α-cristobalite SiO2(101) with 4.9 single silanols per nm², reaction O-H* + MoOCl4 → O-MoCl4(OH)*, 1.63 nm² cell, gas at 10 Pa; transition-state theory on rev-vdW-DF2//r2SCAN+rVV10 (remark: this method missed its lab check on sticking probabilities; a higher saddle may lie on the way; the product can fall back, so it assumes a further step that takes 1 s; with estimated vibrations); log10 of the net rate per site in s⁻¹, ignoring competing reactions (150 °C) -9.6; log10 of the net rate per site in s⁻¹, ignoring competing reactions (250 °C) -10.4; log10 of the net rate per site in s⁻¹, ignoring competing reactions (350 °C) -10.9; log10 of the net rate per site in s⁻¹, ignoring competing reactions (450 °C) -11.2